Simulation summary

wurtzite ZnO (P63mc), vacancy of Zn, charge +1, spin 3/2, about C3v symmetry, nucleus: Zn with 4 O at 1.96 to 1.98 Å, 4.84 Å from the atom with the most spin, mean of 6 alike | r2SCAN on HSE06 geometries (remark: the isotropic part lacks core polarization) | isotropic ⁶⁷Zn hyperfine coupling a: -1.36 MHz | axial ⁶⁷Zn hyperfine coupling b (A∥ = a + 2b): 0.11 MHz